DFT results

orthorhombic InAg₃O₂ (Pmma, No. 51); MACE-MPA-0 (machine-learned potential) (remark: without LO-TO splitting); maximum zone-center phonon frequency (no LO-TO splitting): 456 cm⁻¹
monoclinic HfZr₂WC₄ (Cm, No. 8); DFT-PBEsol; DOS near EF (about ±0.2 eV): 0.296 states/eV per atom
monoclinic Fe₃PdNi₂ (C2/m, No. 12), -1% equibiaxial strain in (001); PET-OMat-S (machine-learned potential); energy difference ΔE with respect to the unstrained lattice: 2.143 meV per atom; avg. in-plane stress (+ = tension): -2.834 GPa
trigonal ordered MoS₀.₅Se₁.₅ (P3m1, No. 156), -1.5% equibiaxial strain in (0001); HSE06@PBE; calculated band gap: 1.14 eV